Calculated properties

An O atom (neighbours Ga at 1.90 Å (which has 4 O), Zn at 1.95 Å (4 O), In at 2.13 Å (4 O); 2.39 Å from the defect) at an O vacancy with one H 3.1 Å away (charge 0; as H on metal; the missing O was bonded to 1 In, 1 Ga and 2 Zn; the metals nearest to the vacant site are Zn at 1.9 Å, In at 2.2 Å, In at 2.4 Å, Ga at 2.7 Å and Ga at 3.4 Å) in a-In–Ga–Zn–O with cation ratio In:Ga:Zn = 4:2:3 was studied in r2SCAN (remark: a learned potential made the glass; it may ionize in a larger cell; this form is never the stable one in HSE06), where its local s spin magnetization inside the PAW sphere equals 0.004 electrons and its spin-up minus spin-down p occupancy of the atom's PAW sphere equals 0.040 electrons.

The reaction S(g) → S(surface) on 14.9 S/nm² adsorbed on the initially bare 4H-SiC (11-20) surface (cell area 1.07 nm²) was studied in RPBE//r2SCAN+rVV10 (remark: r2SCAN+rVV10 missed its lab check on metals; a rebuilt layer, which a real surface needn't reach), where its mean energy change of the reaction on going from zero to this coverage equals -3.32 eV.

Within harmonic transition-state theory on RPBE//rev-vdW-DF2, the reaction SiBrI3* → SiI3* + Br* on Si-terminated HfSi(210) (axes b < c < a) (remark: an adsorbate has partly split; it probably has a faster way to split; a reactant or product has no intact minimum) is found to have a log10 of the reverse rate constant in s⁻¹ at 300 °C, per site at unit coverages of 3.4.

the aqueous reaction H2O2 + Si(OH)3(PH2) → H2O + Si(OH)3(OPH2) (undissociated molecules at 1 mol/L in pure water, no explicit solvent) was studied in DLPNO-CCSD(T)/CBS//B3LYP-D4 plus ωB97M-V/SMD solvation (remark: checked against only a few measurements), where its Gibbs free energy change for the reaction at 25 °C equals -412.0 kJ/mol.

Within PBEsol ΔSCF on r2SCAN+rVV10 geometries, an F atom (bonded to C, and to Hf of the surface; F-C 1.43 Å, F-surface Hf 2.43 Å) of intact adsorbed hexafluorobutadiene on bare monoclinic-phase HfO2 (001) substrate (at a coverage of 0.95/nm²) (remark: its lab check passed, but had no case like this; the surface is metastable, as it has a lower form; at best metastable, as a reacted form is lower; a bond of the surface opens) is found to have a binding energy Eb of the fluorine 1s level with respect to the vacuum level of the surface without adsorbates (calibrated to one measured line) of 692.82 eV.

Within PBEsol, the band of the antisymmetric Si-O stretch of O bonded to C and Si (mixed with the skeletal bend at Si bonded to C and three O; O-C stretch of CH3 bonded to O; one mode per cell) at the reacting site after the step O-H* + Si(nPr)(OMe)3 → O-Si(nPr)(OMe)2* + MeOH on amorphous SiO2 with 4.1 OH per nm² (1.5 nm² cell) (remark: not checked against measurements; one small patch, and a learned potential made the glass; another conformer than in r2SCAN+rVV10; the product may have lower forms; rough, from few k-points) is found to have a per-cell infrared absorption intensity summed over x and y in the surface plane of 170 km/mol.

the binding of SO4²⁻ to [Y(SO4)(H2O)7]⁺ in water to give [Y(SO4)2(H2O)6]⁻ and H2O (ligand, in any protonation state: sulfate) was studied in r2SCAN-D4/SMD//B3LYP-D4 with 12 explicit outer waters (remark: the same calculation in ωB97M-V/SMD missed its lab check; the method's mean absolute error on like measurements is 2.9 log units), where its base-10 logarithm of the binding constant K at 25 °C equals 5.3.

Within G0W0@ωB97X-D3(BJ)//ωB97X-D3(BJ), gaseous SnCl2(NH2) (name: amidodichlorotin) (remark: not checked against measurements) is found to have an ionization energy of occupied level 7, counted from the highest, degenerate levels grouped of 12.5 eV, an ionization energy of occupied level 8, counted from the highest, degenerate levels grouped of 12.9 eV, an ionization energy of occupied level 9, counted from the highest, degenerate levels grouped of 13.3 eV, an ionization energy of occupied level 10, counted from the highest, degenerate levels grouped of 13.4 eV, an ionization energy of occupied level 11, counted from the highest, degenerate levels grouped of 13.8 eV and an ionization energy of occupied level 12, counted from the highest, degenerate levels grouped of 16.4 eV.

The reaction H(g) + H* → H2(g) (abstraction by a radical) at a surface N adatom on AlN(0001) 2×2 (N adatoms, H-covered) (surface supercell of 1.00 nm²) was studied in r2SCAN+rVV10, where its QTAIM (Bader) charge of the reacting N atom at the transition state equals -1.75 e.

Within r2SCAN, tetragonal P42/nmc Hf0.25Zr0.75O2 with Sc substituting 12.5% of the cation sites and charge-compensating vacancies on 3.12% of the O sites (relaxed lattice parameters and positions (zero stress), one Zr21Hf7Sc4O62 SQS, no configurational averaging) (remark: not checked against measurements) is found to have an average high-frequency dielectric constant ε∞ of 4.93.

A Zn atom (bonded to 4 O; 3.72 Å from the defect) at an O vacancy with one H 2.8 Å away (charge -1; as H on metal; the missing O was bonded to 3 Ga; the metals nearest to the vacant site are Ga at 1.5 Å, Ga at 1.6 Å, Ga at 2.5 Å, Zn at 3.3 Å and Zn at 3.7 Å) in Ga-Zn-O in the amorphous phase (Ga:Zn at. ratio 1:2) was studied in r2SCAN (remark: such values missed their lab check; a learned potential made the glass; metals trap two of the electrons, and in HSE06 such forms are almost never as stable as charge +1), where its ⁶⁷Zn NQCC (C_Q) equals 20.8 MHz and its asymmetry ηQ of the quadrupole coupling tensor equals 0.24.

the reactant complex of the gas-phase abstraction ReF6 + CH3 → ReF5 + CH3F (triplet) was studied in PW6B95-D3(BJ)//ωB97X-D3(BJ) (remark: not checked against measurements; strong spin-orbit coupling is left out), where its enthalpy relative to the separated reactants at 298 K equals -4.8 kJ/mol.

An yttrium–oxygen divacancy (VY–VO) in cubic yttria (Ia-3) (charge -2, spin 1/2, on the Y site with 6 O at a mean 2.28 Å, about C1 symmetry, nucleus: O with 4 Y at 2.25 to 2.35 Å, 2.35 Å from the atom with the most spin) was studied in DD-PBE0 on HSE06 geometries, where its isotropic ¹⁷O hyperfine constant A_iso equals -11.6 MHz, its electron–nuclear dipolar coupling constant T for ¹⁷O (A∥ = A_iso + 2T) equals -2.62 MHz, its ¹⁷O quadrupole coupling constant equals 0.50 MHz and its ∫(ρ↑ − ρ↓) dV over the atom's Voronoi cell equals 0.044 electrons.

Within r2SCAN with semicore states, an O atom (bonded to 4 Zn at 1.94 to 2.06 Å) in Ga-Zn-O in the amorphous phase (Ga:Zn at. ratio 1:5) (no defects, quench #6) (remark: such values missed their lab check; a learned potential made the glass) is found to have a ¹⁷O NMR quadrupolar coupling parameter C_Q of 2.51 MHz.

Within HSE06, V_As near the Al2O3/As-terminated In0.5Ga0.5As(001) interface (9.7 Å from interface 1 toward the In0.5Ga0.5As bulk, top As-terminated (001) In0.5Ga0.5As/Al2O3 boundary, bonds to 2 Ga + 2 In) (remark: one site in one model; one charge is only metastable; not converged with the cell's size; this method missed its lab check; includes rebonding) is found to have an ε_vert(-2→-1) − E_VBM(In0.5Ga0.5As) of 0.59 eV, a relaxation energy after the vertical transition from charge -2 to -1 of 0.55 eV and a total mass-weighted displacement, -1/-2 of 9.5 amu^½ Å.

Within r2SCAN, an O vacancy with added 2 F near the interface of amorphous HfO2 on amorphous InGaZnO4 (2.0 Å into the amorphous InGaZnO4 from interface 2) (remark: one site in one model; the glass itself may hold the carrier; the defect moves or rebonds away from this site; involves a charge at which the stack's own anions bond to each other; the same calculation in HSE06 missed its lab check) is found to have a thermodynamic transition level ε(+2/0) relative to the valence band maximum of amorphous InGaZnO4 of 0.86 eV.

A Si atom (bonded to 2 O at 1.64 to 1.69 Å, 1 C at 1.86 Å and 1 Si at 2.48 Å; 1.5 Å from the defect's centre; 0.6 Å into the amorphous SiO2 from the interface) at an O vacancy (charge 0; 1.7 Å into the amorphous SiO2 from the interface) in a stack of SiO2 on 4H-SiC(11-20) was studied in HSE06 (remark: one small model of the interface), where its IAO atomic charge of silicon in the electronic ground state equals 1.16 e.

Within r2SCAN+rVV10//rev-vdW-DF2, the reaction Ru(CH2CHCHCH2)(PhEt)* → Ru(CH2CHCCH2)(PhEt)* + H* on Ru(10-15) precovered with 5.9 CO per nm² (1.69 nm² cell, PhEt: ethylbenzene) (remark: the same calculation in rev-vdW-DF2 missed its lab check on clean surfaces' barriers) is found to have a coverage-induced shift of the transition-state energy from its clean-surface value, both relative to the gas phase of 0.51 eV.

the aqueous equilibrium [Ru(NO3)(H2O)5]⁺ + NO3⁻ ⇌ [Ru(NO3)2(H2O)4] + H2O (ligand, in any protonation state: nitrate) was studied in r2SCAN-D4/SMD//B3LYP-D4 with no outer waters (remark: the same calculation in ωB97M-V/SMD missed its lab check; the method's mean absolute error on like measurements is 10.1 log units), where its base-10 logarithm of the binding constant K at 25 °C equals 5.1.

gaseous MgCl(OH) (name: chloro(hydroxo)magnesium) was studied in binary-encounter-Bethe (BEB) theory on G0W0 levels//ωB97X-D3(BJ) (remark: this method missed its lab check), where its maximum total electron ionization cross section σ_max equals 8.21 Å².

Within HSE06 ΔSCF on r2SCAN+rVV10 geometries, a surface O atom (bonded to 3 Al; accepting an H bond from O; 2.3 Å below the adsorbate-free surface's top heavy atom) beside intact adsorbed EtOH on hydroxylated α-Al2O3(0001) surface with 5.1 terminal and 5.1 bridging OH groups per nm² (at a coverage of 0.73/nm²) (remark: a bond of the surface opens) is found to have a binding energy Eb of the oxygen 1s level with respect to the vacuum level of the surface without adsorbates (calibrated to one measured line) of 536.39 eV and an O 1s binding energy shift relative to the substrate peak of -0.10 eV.

Within PBEsol on rescaled r2SCAN geometries, the Ir-C pair (Ir on Cu's site and interstitial C) in Cu (Fm-3m) (108-site supercell, 1.89 Å apart, sharing 4 host neighbours, C beside 5 Cu) (remark: not checked against measurements) is found to have a binding energy of the complex (positive if association is favoured) of 0.496 eV.

Within r2SCAN+rVV10//rev-vdW-DF2, Al(C2H5)3* → Al(C2H5)2* + C2H5* on Br-precovered, Al-terminated Al3Ta(110) (5.7 Br/nm²) (A = 1.4 nm²) (remark: the same calculation in rev-vdW-DF2 missed its lab check on clean surfaces' barriers; the barrier may be far too high, as the path may not begin at the reactant's lowest pose; the layer rearranges into a higher form than its reference, and a lower one may exist; only an estimate, as no saddle converged; it binds differently on the clean surface; the clean surface's value is doubtful) is found to have a coverage-induced shift of the transition-state energy from its clean-surface value, both relative to the gas phase of 0.70 eV.

the conversion of [Pt(OH)4(H2O)2] to [Pt(C2H3O2)(OH)3(H2O)2] in water with uptake of C2H4O2 and release of H2O (ligand, in any protonation state: acetate) was studied in r2SCAN-D4/SMD//B3LYP-D4 with no outer waters (remark: not checked against measurements, and ωB97M-V/SMD's mean absolute error on binding constants is 9.3 log units), where its decimal logarithm of the equilibrium constant K at 25 °C equals 7.4.